DFT results

compound; space group; experiment; method; result
HfO4Sn; P21212; -; HSE; mean atomic volume 12 Å³ per atom
aluminum antimonide; F-43m; electron mass = 0.29 m_e (zincblende, conductivity); r²SCAN+rVV10; conduction-band effective mass 0.35 m_0
palladium hydride; R3m; -; GGA-PBEsol; "logarithmically averaged phonon energy ħω_log 23.0 meV; λ_L (clean limit) 49 nm; ξ_0 (clean limit) 8 nm; relative spread of the superconducting gap Δ_k across the Fermi surface 35 %; λ⟨ω²⟩ 1751 meV²"
InPt2Y2; P4/mbm; -; r²SCAN; "solar absorptance of a flat surface 40 %; localised surface plasmon Q factor (−ε_1/ε_2) for 250 nm light 0.43; reflectivity at 250 nm 45 %; visible light transmission (VLT) at 10 nm film thickness 28 %"